crystal, system, functional, remark, incident He ion energy Ei at which T_max reaches the recoil threshold [eV], incident Ne ion energy Ei at which T_max reaches the recoil threshold [eV], incident Ar ion energy Ei at which T_max reaches the recoil threshold [eV], incident Kr ion energy Ei at which T_max reaches the recoil threshold [eV], incident Xe ion energy Ei at which T_max reaches the recoil threshold [eV], lowest primary electron energy able to impart the threshold recoil [keV]
Si(100)-(2×1):H surface (initially one H per dimer atom) with HF added at a coverage of 1.7 nm⁻², "recoil ejection of H from the surface, kick along the outward normal to the H atom, which has 1 H-Si bond to the surface and is outermost, 1.18 nm² cell at 0 K", r2SCAN molecular dynamics, "this method missed its lab check on differences between elements' cohesive energies; from the kinematics of one elastic head-on hit from behind, so not a sputtering threshold", 5.60, 19.9, 37.5, 76.7, 119, 1.65
"initially bare TiN(100), then modified (N replaced by 2 O: 11.2 per nm²)", "recoil ejection of Ti from the surface, kick along the outward normal to the Ti atom, which has 5 Ti-O bonds to the surface and lies 0.44 Å below the highest atom, 0.71 nm² cell at 0 K", r2SCAN molecular dynamics, "not checked against measurements; the free atom's calculated spin isn't the real one's; from the kinematics of one elastic head-on hit from behind, so not a sputtering threshold", 39.7, 13.5, 11.4, 12.2, 14.4, 205
bare anatase TiO2(001), "recoil ejection of O from the surface, kick along the outward normal to the O atom, which has 2 O-Ti bonds to the surface and lies 0.01 Å below the highest atom, 1.28 nm² cell at 0 K", r2SCAN molecular dynamics, "not checked against measurements; from the kinematics of one elastic head-on hit from behind, so not a sputtering threshold", 15.5, 10.1, 12.1, 18.4, 25.6, 67.8
"Si0.5Ge0.5(100) (2×1), H-capped on every dimer atom, with 6.5 nm⁻² of the H exchanged for F", "recoil ejection of F from the surface, kick along the outward normal to the F atom, which has 1 F-Si bond to the surface and is outermost, 1.22 nm² cell at 0 K", r2SCAN molecular dynamics, "not checked against measurements; may be off, as the trajectory didn't conserve energy well; from the kinematics of one elastic head-on hit from behind, so not a sputtering threshold", 8.17, 4.70, 5.37, 7.79, 10.6, 39.2
initially adsorbate-free Mo(110) slab with H added at an areal density of 1.2 nm⁻², "recoil ejection of H from the surface, kick along the outward normal to the H atom, which has 3 H-Mo bonds to the surface and is outermost, 0.84 nm² cell at 0 K", r2SCAN molecular dynamics, "this method missed its lab check on differences between elements' cohesive energies; from the kinematics of one elastic head-on hit from behind, so not a sputtering threshold", 4.94, 17.5, 33.0, 67.5, 105, 1.46
4H-SiC(0001) with one H on each top Si atom, "recoil ejection of C from the surface, kick along the outward normal to the C atom, which has 4 C-Si bonds to the surface and lies 2.10 Å below the highest atom, 0.98 nm² cell at 0 K", r2SCAN molecular dynamics, "not checked against measurements; from the kinematics of one elastic head-on hit from behind, so not a sputtering threshold", 25.7, 20.6, 27.1, 43.9, 62.7, 96.4
bare β-Mo2N(001), "recoil ejection of N from the surface, kick along the outward normal to the N atom, which has 5 N-Mo bonds to the surface and is outermost, 1.44 nm² cell at 0 K", r2SCAN molecular dynamics, "not checked against measurements; from the kinematics of one elastic head-on hit from behind, so not a sputtering threshold", 12.3, 8.81, 11.1, 17.4, 24.5, 51.8
"fluorinated wurtzite ZnO(0001), with 5.6 bridging F per nm²", "recoil ejection of Zn from the surface, kick along the outward normal to the Zn atom, which has 3 Zn-O and 2 Zn-F bonds to the surface and lies 1.10 Å below the highest atom, 1.08 nm² cell at 0 K", r2SCAN molecular dynamics, "not checked against measurements; may be off, as the trajectory didn't conserve energy well; it passes close to another atom; from the kinematics of one elastic head-on hit from behind, so not a sputtering threshold", 26.1, 7.88, 6.03, 5.77, 6.40, 148